{"compound": "orthorhombic ZnHgCdTe₃(010) surface", "space_group": "Imm2, orthorhombic", "system": "11.4 Å thick film", "method": "PBE+D3(BJ)", "remark": "doubtful: it includes the strain energy of another functional's geometry", "surface energy [J m⁻²]": 0.35}
{"compound": "Ni", "space_group": "Fm-3m", "system": "(001) surface, 3.5 Å film", "method": "EAM (force field)", "surface energy [J m⁻²]": 1.58, "measured": "Ni (Fm-3m): mean surface energy 1.9 J/m² (at high temperature, weighted wire creep)"}
{"compound": "cubic PbGe(110) surface", "space_group": "F-43m, cubic", "system": "13.7 Å thick film", "method": "AM05", "remark": "doubtful: it includes the strain energy of another functional's geometry", "surface energy [J m⁻²]": 0.55}
{"compound": "MgTa2O6", "space_group": "P42/mnm", "system": "(001) surface, 9.2 Å film", "method": "DFT (PBEsol)", "surface energy [J m⁻²]": 2.14}
{"compound": "Ga4AlAs5", "space_group": "Imm2", "system": "(100) surface, 8.1 Å film", "method": "DFT (PBEsol)", "surface energy [J m⁻²]": 0.72}
{"compound": "trigonal FeMnTe₂(10-10) surface", "space_group": "P-3m1, trigonal", "system": "14.1 Å thick film", "method": "MACE-MPA-0 (machine-learned potential)", "surface energy [J m⁻²]": 0.30}
{"compound": "orthorhombic sodium bismuth disulfide (NaBiS₂)", "space_group": "Fdd2, orthorhombic", "system": "(100) slab, 6.1 Å thick film", "method": "DFT (PBE)", "surface energy [J m⁻²]": 0.55}
{"compound": "ScZnAlO4", "space_group": "R3m", "system": "(11-20) surface, 4.8 Å film", "method": "DFT-LDA", "surface energy [J m⁻²]": 1.60}
{"compound": "tetragonal Ga₂NiPt(110) surface", "space_group": "P4/mmm, tetragonal", "system": "6.4 Å thick film", "method": "MACE-MPA-0 (machine-learned potential)", "surface energy [J m⁻²]": 0.64}
{"compound": "hexagonal SnNi₃(10-10) surface", "system": "9.1 Å thick film", "method": "DFT-LDA", "surface energy [J m⁻²]": 1.69}
{"compound": "BaAgO2", "space_group": "Cmcm", "system": "(001) surface, 6.6 Å film", "method": "rev-vdW-DF2", "remark": "doubtful: it includes the strain energy of another functional's geometry", "surface energy [J m⁻²]": 0.81}
{"compound": "cubic CoVSi(110) surface", "space_group": "F-43m, cubic", "system": "3.8 Å thick film", "method": "MACE-MPA-0 (machine-learned potential)", "surface energy [J m⁻²]": 2.00}